Computed values

| Crystal | Space group | System | Method | Remark | Change in the fault energy per 1% of sites (estimated for a dilute random solution) [mJ/m²] |
|---|---|---|---|---|---|
| Ru | Fm-3m | Pd on Ru's site at the intrinsic stacking fault on (111) | r2SCAN (VASP) | this method missed its lab check | 22.6 |
| Ir | Fm-3m | P on Ir's site at the intrinsic stacking fault on (111) | r²SCAN | this method missed its lab check; a lower structure may be missing | -24.3 |